Simulation summary

crystal & system & method & remark & net Bader charge on the molecule [e] & on-molecule spin as a fraction of the free-molecule spin (S/S_free) & molecular bond length [Å] & maximum host-atom displacement [Å] & host strain energy [eV] \\
\hline
non-crystalline SiO₂ & one NO molecule, saddle-point configuration at one amorphous cell's Si9O9 ring bottleneck, nearest atom 2.7 Å from the center in the gas-free matrix, minimum penetrant–matrix distance N–O 2.57 Å & r2SCAN+rVV10 & a learned potential made the glass; the search can miss sites where the gas takes an electron or reacts & -0.04 & 0.99 & 1.167 & 0.12 & 0.03 \\